At the r2SCAN+rVV10 level, Lu2MnSe4 spinel shows an elastic stiffness constant C11 of 83.1 GPa, an elastic stiffness constant C12 of 52.7 GPa and an elastic stiffness constant C44 of 28.9 GPa.
At the r2SCAN level, As3 Bi1 La2 Pd4 (P-4m2) shows an ε_2^inter(0.5 eV) of 53, an ε_2^inter(0.75 eV) of 38, an ε_2^inter(1 eV) of 28, an ε_2^inter(1.25 eV) of 21, an ε_2^inter(1.5 eV) of 15 and an ε_2^inter(2 eV) of 15.
At the r2SCAN level, Ir2 La8 Pt3 (C2/m) shows a lanthanum 5d density of states at the Fermi energy per eV per lanthanum atom of 0.86, a lanthanum 4f density of states at the Fermi energy per eV per lanthanum atom of 0.084, an iridium 5d density of states at the Fermi energy per eV per iridium atom of 0.083 and a platinum 5d density of states at the Fermi energy per eV per platinum atom of 0.067.
According to r2SCAN, Hf1 Zn6 Zr2 (P6/mmm) has an average QTAIM atomic volume of Hf of 15.8 Å³, an average QTAIM atomic volume of Zr of 15.7 Å³ and an average QTAIM atomic volume of Zn of 17.4 Å³.
At the r2SCAN level, Se1 Si1 U1 (I4/mmm) shows an elastic stiffness constant C11 of 175 GPa, an elastic stiffness constant C12 of 47.3 GPa, an elastic stiffness constant C13 of 56.6 GPa, an elastic stiffness constant C33 of 110 GPa, an elastic stiffness constant C44 of 60.8 GPa and an elastic stiffness constant C66 of 72.3 GPa.
According to r2SCAN, La4 Ni1 Sn3 (Pmm2) has a Sn 5s orbital occupancy per atom of 1.3, a mean energy of the filled tin 5s states measured from the Fermi level of -7.28 eV, a Sn 5p orbital occupancy per atom of 2.8 and a mean energy of the filled tin 5p states measured from the Fermi level of -2.04 eV.
According to r2SCAN, Fe4 Mg1 Nb1 (F-43m) has a wavelength of the reflectance dip of 490 nm and a reflectance at the dip of 52 %.
According to r2SCAN+rVV10, α-SnSe has an elastic stiffness constant C11 of 56.3 GPa, an elastic stiffness constant C12 of 12.1 GPa, an elastic stiffness constant C13 of 17.5 GPa, an elastic stiffness constant C22 of 76.6 GPa, an elastic stiffness constant C23 of 31.7 GPa and an elastic stiffness constant C33 of 34.7 GPa.